crystal & system & method & remark & result \\
\hline
gaseous Ge2 & name: digermanium & ωB97M-V//ωB97X-D3(BJ) & - & GS spin multiplicity 3 \\
gaseous Mo(iPrCp)H & name: hydrido(isopropylcyclopentadienyl)molybdenum & ωB97M-V//ωB97X-D3(BJ) & a ground state's spin is unsure & GS spin multiplicity 3 \\
gaseous As(OH)⁻ & anion of: hydroxoarsenic & ωB97M-V//ωB97X-D3(BJ) & - & GS spin multiplicity 2 \\
gaseous W(OiPr)5 & - & ωB97M-V//PBE0-D3(BJ) & - & multiplicity of the most stable spin state 2 \\
gaseous S3 & name: trisulfur & ωB97M-V//ωB97X-D3(BJ) & - & GS spin multiplicity 1 \\
gaseous RhF2⁺ & cation of: rhodium difluoride & ωB97M-V//ωB97X-D3(BJ) & - & GS spin multiplicity 3 \\
gaseous Mo(NtBu)Cl⁺ & cation of: (tert-butylimido)chloromolybdenum & ωB97M-V//ωB97X-D3(BJ) & - & GS spin multiplicity 3 \\
gaseous MoCl(CO)2⁺ & cation of: dicarbonylchloromolybdenum & ωB97M-V//ωB97X-D3(BJ) & a ground state's spin is unsure & GS spin multiplicity 3 \\
gaseous WCp2H2⁻ & anion of: bis(cyclopentadienyl)dihydridotungsten & ωB97M-V//ωB97X-D3(BJ) & the ion is at best metastable & GS spin multiplicity 2 \\
gaseous PtMe2(PMe3)2 & - & ωB97M-V//PBE0-D3(BJ) & - & multiplicity of the most stable spin state 1 \\
gaseous RhH2Cl⁺ & rearranged, cation of: chlorodihydridorhodium & ωB97M-V//ωB97X-D3(BJ) & a ground state's spin is unsure & GS spin multiplicity 2 \\
gaseous Hf(NEt2)3⁺ & rearranged, cation of: tris(diethylamido)hafnium & ωB97M-V//ωB97X-D3(BJ) & - & GS spin multiplicity 1 \\
gaseous Mo(PhEt)2 & PhEt: ethylbenzene & ωB97M-V//PBE0-D3(BJ) & - & multiplicity of the most stable spin state 1 \\
gaseous AsClBr⁻ & anion of: bromochloroarsenic & ωB97M-V//ωB97X-D3(BJ) & a ground state's spin is unsure & GS spin multiplicity 1 \\
gaseous HfMe(NMe2) & name: (dimethylamido)(methyl)hafnium & ωB97M-V//ωB97X-D3(BJ) & the spin-orbit correction may lower a closed shell slightly too much & GS spin multiplicity 1 \\
gaseous Mo(NtBu)2Me⁻ & anion of: bis(tert-butylimido)(methyl)molybdenum & ωB97M-V//ωB97X-D3(BJ) & a ground state's spin is unsure & GS spin multiplicity 1 \\
gaseous SnH2(SiH3)⁻ & anion of: dihydrido(silyl)tin & ωB97M-V//ωB97X-D3(BJ) & - & GS spin multiplicity 1 \\
gaseous TiEtCl⁻ & rearranged, anion of: chloro(ethyl)titanium & ωB97M-V//ωB97X-D3(BJ) & a ground state's spin is unsure & GS spin multiplicity 4 \\
gaseous Ru(CNMe)⁺ & cation of: (methyl isocyanide)ruthenium & ωB97M-V//ωB97X-D3(BJ) & - & GS spin multiplicity 4 \\
gaseous FeCpCl(CO)2 & - & ωB97M-V//PBE0-D3(BJ) & - & multiplicity of the most stable spin state 1 \\
gaseous VCl4 & - & ωB97M-V//ωB97X-D3(BJ) & - & GS spin multiplicity 2 \\
gaseous GaH2(AsH3)⁻ & anion of: (arsine)dihydridogallium & ωB97M-V//ωB97X-D3(BJ) & - & GS spin multiplicity 1 \\
gaseous Ni(allyl)2 & - & ωB97M-V//PBE0-D3(BJ) & - & multiplicity of the most stable spin state 1 \\
gaseous Cr(thd)3 & thd: 2,2,6,6-tetramethyl-3,5-heptanedionato & ωB97M-V//PBE0-D3(BJ) & - & multiplicity of the most stable spin state 4 \\